scalar-relativistic MP2 gives an isolated pair of neutral Li and Pd atoms (lowest electronic state found, head-on collision, by centre-of-mass energy) (remark: not checked against measurements) an internuclear separation at closest approach for E = 1 eV of 1.530 Å, an internuclear separation at closest approach for E = 3 eV of 1.385 Å, an internuclear separation at closest approach for E = 10 eV of 1.160 Å, an internuclear separation at closest approach for E = 30 eV of 0.946 Å, an internuclear separation at closest approach for E = 100 eV of 0.704 Å and an internuclear separation at closest approach for E = 300 eV of 0.500 Å.
scalar-relativistic LDA predicts that a neutral Ag atom interacting with a neutral Cd atom in vacuum (lowest electronic state found, head-on collision, vs. center-of-mass energy) (remark: not checked against measurements) has an internuclear separation at closest approach for E = 1 eV of 2.066 Å, an internuclear separation at closest approach for E = 3 eV of 1.933 Å, an internuclear separation at closest approach for E = 10 eV of 1.722 Å, an internuclear separation at closest approach for E = 30 eV of 1.492 Å, an internuclear separation at closest approach for E = 100 eV of 1.217 Å and an internuclear separation at closest approach for E = 300 eV of 0.957 Å.